DFT results

## Ag₃Li₂Na₃Se₄ (Cm, no. 8)
GGA-PBE results
mean distance from the Li site to its 11 nearest neighbours: 3.266 Å